* InAl3As2Sb2 (No. 160), -1.5% biaxial strain in the (0001) plane: PET-OMAD-S (machine-learned potential) strain energy per atom 4.474 meV/atom, average of the two in-plane principal stresses (tension taken as positive) -1.782 GPa
* MoAgGa2 (No. 123): vdW-DF3-opt1 cell volume per atom 15 Å³/atom
* Lu3CuO6 (No. 2): r2SCAN+D4 cell volume per atom 12 Å³/atom
* h-BN (P63/mmc), +1.5% shear strain between [0001] and [1-100]: HSE06 calculated bandgap energy 5.5 eV; vs lab value: unstrained BN (hexagonal, P63/mmc): band gap 6.4 eV (approximate)
* HfZrAg2Cu2Al2 (No. 115): r2SCAN+SOC calculated bandgap energy 0.0 eV
* AgSn2 (No. 225), +1.6% biaxial strain in the (111) plane, other dimensions held: MS-B86bl strain energy per atom 4.316 meV/atom, average of the two in-plane principal stresses (tension taken as positive) 1.728 GPa
* TiCr5 (No. 12), -0.8% biaxial strain in the (010) plane: LDA (VWN) density of electronic states g(E) within roughly 0.2 eV on either side of the Fermi level 0.660 states/eV per atom
* Mg4PtCu (I422): r2SCAN (remark: doubtful) density of electronic states g(E) within roughly 0.2 eV on either side of the Fermi level 0.411 states/eV per atom
* Ba2AgAuO4 (No. 12), +2.25% shear strain between [100] and [001]: PBE0+SOC (remark: without LO-TO splitting) highest phonon wavenumber at q = 0 (without LO–TO splitting) 580 cm⁻¹
* SrAg2SiSSe3 (No. 1): PBEsol lowest optical-branch frequency at the BZ center (negative for an imaginary mode) 34.36 cm⁻¹
* Hf2V3Cu (No. 166): MACE-MPA-0 (machine-learned potential) c44 43.20 GPa, ν (Hill average) 0.360, longitudinal sound velocity vl (polycrystalline) 4.176 km/s, speed of sound (shear waves, polycrystal) 1.952 km/s, θD from elastic constants 259.6 K
* PdCoO2 delafossite, +1% uniaxial strain along [0001]: r2SCAN average transverse strain -0.279 %